PBEsol run on Ag₃Cl₆CuNa₂ in C2, monoclinic, biaxially strained by -3.6% in the (100) plane (remark: doubtful) finished: average ε∞ = 3.601, long-wavelength refractive index n∞ averaged over polarisation directions = 1.898